Formula	Symmetry	Method	Result
orthorhombic Nb$_6$SrO$_{16}$	No. 38	hybrid DFT (HSE06)	computed smallest direct gap 3.79 eV
hexagonal SnRhY	No. 189	DFT (r2SCAN)	formation energy from the elements -0.95 eV per atom